Simulation summary

tungsten incorporated on the ruthenium sublattice at the Σ5 (210) symmetric tilt grain boundary about [001] in CsCl-type RuAl, areal solute density 0.84 atoms/nm² by GGA-PBEsol (remark: not checked against measurements) => most-stable-site segregation energy, bulk RuAl same-site reference, negative when bound -1.87 eV